DFT results

KLuO2 (space group P6_3/mmc) by DFT (r2SCAN) (remark: without LO-TO splitting) → highest Γ-point phonon frequency 510 cm⁻¹
ScNbO4 (space group C2/m) by PET-OMat-S+D3(BJ) (machine-learned potential) (remark: without LO-TO splitting) → highest Γ-point phonon frequency 855 cm⁻¹
CuNb2S5O (space group P1), +3% [010] uniaxial strain by DFT (r2SCAN) (remark: without LO-TO splitting) → highest Γ-point phonon frequency 668 cm⁻¹
Ca2RhN2 (space group I4/mmm) by SevenNet-l3i5 (machine-learned potential) (remark: without LO-TO splitting) → highest Γ-point phonon frequency 692 cm⁻¹